Computed values

XeC<sub>2</sub>O<sub>4</sub>F<sub>2</sub> [#12] (-4.5% biaxial strain parallel to (100)) was studied in HSE06+D3(BJ), where its calculated minimum direct energy gap equals 5.465 eV and its average in-plane stress (σ<sub>xx</sub> + σ<sub>yy</sub>)/2 (tensile > 0) equals -0.455 GPa.

Pb2SnZnS4 [P4/mmm] was studied in PET-MAD-S 1.6 (machine-learned potential), where its minimum optical phonon frequency ω<sub>min</sub> at the Γ point (imaginary modes negative) equals -156.6 cm⁻¹.

Within MACE-MPA-0 (machine-learned potential), Co<sub>2</sub>RuAl<sub>4</sub> [#160] is found to have a minimum optical phonon frequency ω<sub>min</sub> at the Γ point (imaginary modes negative) of 53.68 cm⁻¹.

Within DFT-PBEsol, Mg<sub>2</sub>Ta<sub>2</sub>O<sub>7</sub> [#12] is found to have an electron effective mass of 1.72 m₀.